DFT results

When the neutral complex [Sn(H2PO4)2(OH)2(H2O)2] in water (octahedral, singlet, ligand bound by 2 phosphoryl O, protonated at phosphoryl O ×4; ligand, in any protonation state: phosphate) is calculated with ωB97M-V/SMD//B3LYP-D4 with no outer waters, the lowest Wiberg bond order from Sn to the ligand's phosphoryl O is 0.46, the highest Wiberg bond order from Sn to the ligand's phosphoryl O is 0.47, the lowest Wiberg bond order from Sn to hydroxide is 0.57, the highest Wiberg bond order from Sn to hydroxide is 0.66, the lowest Wiberg bond order from Sn to water is 0.32 and the highest Wiberg bond order from Sn to water is 0.37.